First-principles data

Crystal; Case; Functional; Remark; C_Q(⁶⁷Zn) [MHz]
amorphous 1:1:4 indium-gallium-zinc oxide; Zn atom (bonded to 4 O at 1.95 to 2.09 Å), non-defective cell, melt-quench realization 4; HSE06 on r2SCAN geometries; "such values missed their lab check; a learned potential made the glass"; -19.2
amorphous 5:1:3 indium-gallium-zinc oxide; "Zn atom (bonded to 5 O; 3.21 Å from the defect) at interstitial H (charge +1; as a hydroxyl; nearest metals Zn at 2.6 Å, In at 2.8 Å, Zn at 2.8 Å, In at 2.9 Å and Ga at 3.0 Å)"; LAK on r2SCAN geometries; "such values missed their lab check; a learned potential made the glass; includes a lasting rearrangement of the glass"; 16.6